{"formula": "α-cristobalite SiO2(101) with 4.9 single silanols per nm²", "case": "C atom (in C9H16HfN2; bonded to 3 H and N; one of 3 alike) of the adsorbed product of the step O-Hf(C5H5)(NMe2)2* + H → O-Hf(C5H5)(NMe2)(NMeCH2)* + H2 (earlier: HfCp(NMe2)3 binds at O-H and loses NMe2 as HNMe2), coverage 0.61 per nm²", "xc": "PBEsol ΔSCF on r2SCAN+rVV10 geometries", "remark": "its lab check passed, but had no case like this; the product may have lower forms", "C 1s BE (vs. E_vac of the adsorbate-free surface, one-point calibration to experiment) [eV]": 291.05}
{"formula": "OH-terminated amorphous Al2O3 (7.2 OH nm⁻²)", "case": "C atom (bonded to 2 F, and to O and Al of the surface) of intact adsorbed CF2, adsorption density 0.90 nm⁻²", "xc": "PBEsol ΔSCF on r2SCAN+rVV10 geometries", "remark": "its lab check passed, but had no case like this; one small patch, and a learned potential made the glass; the surface is metastable, as it has a lower form; at best metastable, as a reacted form is lower; a bond of the surface opens", "C 1s BE (vs. E_vac of the adsorbate-free surface, one-point calibration to experiment) [eV]": 294.17}
{"formula": "clean (110) surface of molybdenum", "case": "C atom (in C8H10O2Ru; bonded to 3 H and C; one of 2 alike) of reacted tricarbonyl(2,3-dimethylbutadiene)ruthenium (split into C8H10O2Ru (on Mo) and CO (on Mo)), adsorption density 0.89 nm⁻²", "xc": "PBEsol ΔSCF on r2SCAN+rVV10 geometries", "remark": "its lab check passed, but had no case like this; other products may be lower; the hole is probably overscreened in this small cell; a charge-transfer final state, so the main line may lie higher", "Fermi-referenced C 1s XPS binding energy calibrated to a single measured peak [eV]": 285.01}
{"formula": "bare TiSi2 (001) substrate (C54 phase)", "case": "C atom (in C4F5; bonded to F and 2 C) of reacted octafluorocyclobutane (split into F (on Ti), C4F5 (on Ti) and 2 × F (on Si and Ti)), adsorption density 0.64 nm⁻²", "xc": "PBEsol ΔSCF on r2SCAN+rVV10 geometries", "remark": "its lab check passed, but had no case like this; the thin slab distorts; the surface is metastable, as it has a lower form; other products may be lower", "Fermi-referenced C 1s XPS binding energy calibrated to a single measured peak [eV]": 285.97}
{"formula": "bare RuAl(110)", "case": "C atom (bonded to 2 H, C and Al) of intact adsorbed AlEt3, coverage 1.00 per nm²", "xc": "r2SCAN ΔSCF on r2SCAN+rVV10 geometries", "remark": "its lab check passed, but had no case like this", "Fermi-referenced C 1s XPS binding energy calibrated to a single measured peak [eV]": 283.40}
{"formula": "gaseous trichloro(propyl)silane (Si(nPr)Cl3)", "case": "C atom (bonded to 2 H and 2 C), in the isolated-molecule limit", "xc": "RPBE ΔSCF on r2SCAN+rVV10 geometries", "C 1s BE (vs. E_vac, one-point calibration to experiment) [eV]": 290.94, "ΔBE(C 1s) vs. gas-phase CH4 (reference C bonded to 4 H) [eV]": 0.10}
{"formula": "bare CoSi2(111) slab whose topmost trilayer is Si–Co–Si", "case": "C atom (in C8H21N2Si; bonded to 3 H and C; one of 6 alike) of reacted SiH2(NHtBu)2 (split into C8H21N2Si (on Co and Si) and H (on Co and Si)), adsorption density 0.91 nm⁻²", "xc": "r2SCAN ΔSCF on r2SCAN+rVV10 geometries", "remark": "its lab check passed, but had no case like this; other products may be lower", "Fermi-referenced C 1s XPS binding energy calibrated to a single measured peak [eV]": 284.66}
{"formula": "gaseous tris(isopropylcyclopentadienyl)lanthanum (La(iPrCp)3)", "case": "C atom (bonded to H and 3 C; one of 3 alike), isolated molecule", "xc": "HSE06 ΔSCF on r2SCAN+rVV10 geometries", "remark": "its lab check passed, but lacked some of these elements", "C 1s BE (vs. E_vac, one-point calibration to experiment) [eV]": 290.62, "ΔBE(C 1s) vs. gas-phase CH4 (reference C bonded to 4 H) [eV]": -0.22}